Simulation summary

Compound; Symmetry; Method; Remark; Mixing energy relative to In5BAs6 and Ga5BAs6 in the Pm structure [meV per atom]
As6BGa4In; No. 6; PBEsol0; doubtful: it includes the strain energy of another functional's geometry; 11.46
As6BGaIn4; No. 6; LDA; doubtful: the cell and its end members may not have kept one structure; 9.286